Calculated properties

When 14H-carborundum (P3m1, no. 156) (-1.5% biaxial strain in the (10-10) plane) is calculated with MACE-MPA-0 (machine-learned potential), the strain energy Es is 7.820 meV atom⁻¹ and the mean in-plane stress (negative in compression) is -8.119 GPa.
When Pb₂Cd₂SnTe₅ (R3m, no. 160) (+1.5% biaxial strain in the (0001) plane) is calculated with PET-OMat-S (machine-learned potential), the strain energy Es is 2.331 meV atom⁻¹ and the mean in-plane stress (negative in compression) is 0.774 GPa.